CdS [P6_3mc, hexagonal], shear displacement of 1/3[1-100] across the (0001) slip plane, in the glide set, under 2% compressive biaxial strain in the plane by HSE06 on r2SCAN geometries (remark: not checked against measurements) → γ_us (normal relaxation only) 646 mJ/m², γ-surface energy at the full slip vector, atoms relaxed only perpendicular to the slip plane 11.0 mJ/m²
W [Im-3m], slip by [001] on (110) by RPBE on r2SCAN geometries (remark: not checked against measurements) → γ_us (normal relaxation only) 3266 mJ/m²
Ge [Fd-3m, cubic], shear displacement of 1/6[11-2] across the (111) slip plane, in the glide set, under 2% compressive biaxial strain in the plane by PBEsol on r2SCAN geometries (remark: not checked against measurements) → γ_us (normal relaxation only) 1547 mJ/m², γ-surface energy at the full slip vector, atoms relaxed only perpendicular to the slip plane 53.8 mJ/m²
PdGe [Pnma, orthorhombic], glide by [010] on the (001) slip plane, between atomic planes 0.98 Å apart, axes b < a < c by RPBE on r2SCAN geometries (remark: not checked against measurements) → γ_us (normal and lateral relaxation) 772 mJ/m²
TiB2 [P6/mmm], slip by 1/3[2-1-10] on (01-11), between atomic planes 1.35 Å apart by PBEsol on r2SCAN geometries (remark: not checked against measurements) → γ_us (normal relaxation only) 4951 mJ/m²
RuAl [Pm-3m, cubic], shear displacement of 1/2[1-11] across the (110) slip plane, under 2% tensile biaxial strain in the plane by DFT (r2SCAN) (remark: not checked against measurements; this method probably overstates the magnetism) → γ_us (normal relaxation only) 1087 mJ/m², fractional slip displacement at the energy maximum, relaxed only along the plane normal 0.53, ideal shear strength (atoms relaxed only normal to the slip plane) 12.98 GPa, γ-surface energy at the full slip vector, atoms relaxed only perpendicular to the slip plane 740 mJ/m²
SiC [P63mc], slip by 1/3[2-1-10] on (0001), 4H polytype, in the shuffle set, with 10×10²⁰ free electrons per cm³ by DFT (r2SCAN) (remark: not checked against measurements) → γ_us (normal relaxation only) 3870 mJ/m², fractional slip displacement at the energy maximum, relaxed only along the plane normal 0.5, ideal shear strength (atoms relaxed only normal to the slip plane) 39.57 GPa
CdSe [P6_3mc, hexagonal], glide by [0001] on the (10-10) slip plane, between atomic planes 2.51 Å apart by HSE06 on r2SCAN geometries (remark: not checked against measurements; a relaxation didn't converge; the crystal came apart on this path, so it's no barrier to slip) → γ_us (normal relaxation only) 914 mJ/m²
CoAl [Pm-3m, cubic], shear displacement of 1/2[1-11] across the (110) slip plane, under 2% tensile biaxial strain in the plane by PBEsol on r2SCAN geometries (remark: not checked against measurements; the energy rises all the way to the end) → γ_us (normal and lateral relaxation) 1373 mJ/m²
BAs [F-43m, cubic], shear displacement of 1/2[1-10] across the (111) slip plane, in the shuffle set, under 3% compressive strain along the plane's normal, counting the work against that constant stress by DFT (r2SCAN) (remark: not checked against measurements) → γ_us (normal and lateral relaxation) 3182 mJ/m², normalized displacement at the GSFE curve maximum, with sideways relaxation also allowed 0.5
GaN [P6_3mc, hexagonal], shear displacement of 1/3[1-100] across the (0001) slip plane, in the glide set, with 2×10²⁰ free electrons per cm³ by LDA on r2SCAN geometries (remark: not checked against measurements) → γ_us (normal relaxation only) 1943 mJ/m², γ-surface energy at the full slip vector, atoms relaxed only perpendicular to the slip plane 37.4 mJ/m²
InAs [P6_3mc, hexagonal], shear displacement of 1/3[-1-123] across the (11-22) slip plane, between atomic planes 1.38 Å apart by LDA on r2SCAN geometries (remark: not checked against measurements) → γ_us (normal and lateral relaxation) 1324 mJ/m²
Hf [P6_3/mmc, hexagonal], shear displacement of 1/3[-12-10] across the (10-10) slip plane, under 3% compressive strain along the plane's normal, counting the work against that constant stress by LDA on r2SCAN geometries (remark: not checked against measurements) → γ_us (normal relaxation only) 426 mJ/m²
ZnS [F-43m, cubic], shear displacement of 1/2[1-10] across the (111) slip plane, in the shuffle set, with 2×10²⁰ free holes per cm³ by HSE06 on r2SCAN geometries (remark: not checked against measurements) → γ_us (normal relaxation only) 947 mJ/m²
Si [Fd-3m], slip by 1/6[11-2] on (111), in the glide set, under 2% compressive biaxial strain in the plane by PBEsol on r2SCAN geometries (remark: not checked against measurements) → γ_us (normal relaxation only) 1800 mJ/m², γ-surface energy at the full slip vector, atoms relaxed only perpendicular to the slip plane 10.6 mJ/m²
GaP [F-43m, cubic], shear displacement of 1/2[1-10] across the (111) slip plane, in the glide set by DFT (r2SCAN) (remark: not checked against measurements) → γ_us (normal relaxation only) 4154 mJ/m², fractional slip displacement at the energy maximum, relaxed only along the plane normal 0.5, ideal shear strength (atoms relaxed only normal to the slip plane) 40.36 GPa
NiSi [Pnma, orthorhombic], glide by [010] on the (001) slip plane, between atomic planes 0.93 Å apart, axes b < a < c by PBEsol on r2SCAN geometries (remark: not checked against measurements) → γ_us (normal and lateral relaxation) 1412 mJ/m²
PdSi [Pnma, orthorhombic], glide by [010] on the (101) slip plane, between atomic planes 1.55 Å apart, axes b < a < c by LDA on r2SCAN geometries (remark: not checked against measurements) → γ_us (normal and lateral relaxation) 1078 mJ/m²
TiSi2 [Cmcm, orthorhombic], glide by [10-1] on the (010) slip plane, between atomic planes 1.58 Å apart, axes a < c < b by DFT (r2SCAN) (remark: not checked against measurements) → γ_us (normal relaxation only) 1866 mJ/m², fractional slip displacement at the energy maximum, relaxed only along the plane normal 0.25, ideal shear strength (atoms relaxed only normal to the slip plane) 23.93 GPa
InN [P6_3mc, hexagonal], shear displacement of 1/3[1-100] across the (0001) slip plane, in the glide set by LDA on r2SCAN geometries (remark: not checked against measurements) → γ_us (normal relaxation only) 1487 mJ/m², γ-surface energy at the full slip vector, atoms relaxed only perpendicular to the slip plane 70.3 mJ/m²
AlAs [F-43m], slip by 1/2[1-10] on (111), in the shuffle set, under 3% tensile strain along the plane's normal, counting the work against that constant stress by HSE06 on r2SCAN geometries (remark: not checked against measurements) → γ_us (normal and lateral relaxation) 1166 mJ/m²
Be [P6_3/mmc, hexagonal], shear displacement of 1/3[2-1-10] across the (0001) slip plane by RPBE on r2SCAN geometries (remark: not checked against measurements) → γ_us (normal and lateral relaxation) 804 mJ/m²
Ni3Ga [Pm-3m], slip by 1/6[11-2] on (111), between atomic planes 2.04 Å apart by RPBE on r2SCAN geometries (remark: not checked against measurements) → γ_us (normal relaxation only) 201 mJ/m², γ-surface energy at the full slip vector, atoms relaxed only perpendicular to the slip plane 170 mJ/m²
TaC [Fm-3m, cubic], shear displacement of 1/2[1-10] across the (110) slip plane by RPBE on r2SCAN geometries (remark: not checked against measurements) → γ_us (normal relaxation only) 1478 mJ/m²
FeAl [Pm-3m, cubic], shear displacement of 1/2[1-11] across the (110) slip plane by PBEsol on r2SCAN geometries (remark: not checked against measurements) → γ_us (normal and lateral relaxation) 838 mJ/m²
InP [F-43m], slip by 1/6[11-2] on (111), in the glide set, under 3% tensile strain along the plane's normal, counting the work against that constant stress by PBEsol on r2SCAN geometries (remark: not checked against measurements) → γ_us (normal relaxation only) 1003 mJ/m², γ-surface energy at the full slip vector, atoms relaxed only perpendicular to the slip plane 20.7 mJ/m²
NiGa [Pm-3m, cubic], glide by [001] on the (100) slip plane by PBEsol on r2SCAN geometries (remark: not checked against measurements) → γ_us (normal relaxation only) 813 mJ/m²
TiGe2 [Fddd, orthorhombic], glide by [010] on the (101) slip plane, between atomic planes 1.03 Å apart, axes b < a < c by LDA on r2SCAN geometries (remark: not checked against measurements) → γ_us (normal and lateral relaxation) 1872 mJ/m²
Zr [P6_3/mmc, hexagonal], shear displacement of 1/3[-1-123] across the (11-22) slip plane by DFT (r2SCAN) (remark: not checked against measurements) → γ_us (normal and lateral relaxation) 764 mJ/m², normalized displacement at the GSFE curve maximum, with sideways relaxation also allowed 0.69
AlN [P6_3mc, hexagonal], shear displacement of 1/3[-12-10] across the (10-10) slip plane, between atomic planes 1.78 Å apart, under 2% tensile biaxial strain in the plane by LDA on r2SCAN geometries (remark: not checked against measurements) → γ_us (normal relaxation only) 2815 mJ/m²
InSb [F-43m], slip by 1/6[11-2] on (111), in the glide set, beside an intrinsic fault, as in twinning by PBEsol on r2SCAN geometries (remark: not checked against measurements) → unstable SFE with respect to the perfect crystal, out-of-plane relaxation only 903 mJ/m², generalised planar fault energy at full slip, measured from the fault-free crystal, with relaxation restricted to the normal direction 36.5 mJ/m²
Os [P6_3/mmc, hexagonal], shear displacement of 1/3[-12-10] across the (10-10) slip plane, under 2% compressive biaxial strain in the plane by PBEsol on r2SCAN geometries (remark: not checked against measurements) → γ_us (normal and lateral relaxation) 1366 mJ/m²